DFT results

formula, space group, system, functional, remark, E_vac − E_CBM [eV], experiment
BN, -, 2D sheet, HSE06, -, 1.0, -
WSSe, -, "2D sheet, under -1% of biaxial strain in its plane", r2SCAN+rVV10, doubtful, 3.3, -
α-SnO, P4/nmm, "sheet, 5 layers", r2SCAN+rVV10, -, 4.1, "SnO (P4/nmm): electron affinity = 3.8 eV (printed film about 4 nm thick, UPS)"
Pt4SeS7, -, sheet, PBEsol, doubtful, 4.8, -
Hf3Se5Te, "R3, #146", "2D sheet, 1 layer", HSE06@PBE, -, 4.5, -
aluminum vanadium carbide (AlVC2), "R3m, #160", "(11-20) surface plane, 8.1 Å film", PBEsol, -, 3.9, -
SnGeSe4, "P2/m, #10", "2D sheet, 1 layer", LDA, -, 5.9, -
LiBeAs, P4/nmm, "(001) surface, 18.2 Å film", LDA, -, 2.3, -
9R-ZnS, R3m, "(11-20) surface, 7.5 Å film", PBE, -, 3.5, ZnS (phase not stated): electron affinity = 3.9 eV (300 K)
Sn2STe, "R-3m, #166", "(11-20) surface plane, 4.3 Å film", SCAN, -, 3.6, -
Co3CrS4Br4, -, 2D sheet, r2SCAN, -, 6.0, -
GeCrTe3, R-3, "sheet, 2 layers", LDA, -, 4.9, -
stishovite (SiO2), P42/mnm, "(100) surface, 6.4 Å film", RPBE, -, 4.0, SiO2 (amorphous): electron affinity = 0.9 eV (298 K)
tantalum vanadium oxide (TaVO5), "P21/m, #11", "2D sheet, 2 layers", r2SCAN, -, 6.9, -
zirconium titanium oxide (ZrTiO4), "P2/c, #13", "(0 0 1) surface plane, 5.2 Å film", vdW-DF-C09, -, 3.1, -
Bi2S3, R-3m, "sheet, 2 layers", HSE06@PBE, -, 5.1, -
aluminum arsenide (AlAs), -, "(1 1 0) surface plane, 8.1 Å film", PBE, -, 4.2, AlAs (F-43m): electron affinity = 3.5 eV (300 K)
Ge2N2O, Imm2, "(110) surface, 11.8 Å film", HSE06, -, 4.7, -
AlOF, "Pmmn, #59", "2D sheet, 2 layers", r2SCAN+D4, -, 1.9, -
ReVSe3S, -, 2D sheet, LDA, doubtful, 4.3, -
wurtzite SiC, -, "(10-10) surface plane, 16.1 Å film, hydrogen-capped", PBE+D3(BJ), -, 2.4, -
AlGa2PAs2, "I-4m2, #119", "(1 0 0) surface plane, 4.0 Å film", HSE06@PBE, -, 3.4, -
Li3PS4, "I-42m, #121", "(1 0 0) surface plane, 14.0 Å film", PBE, -, 3.8, -
BaTlSiH, P3m1, "(11-20) surface, 4.5 Å film", LDA, -, 3.6, -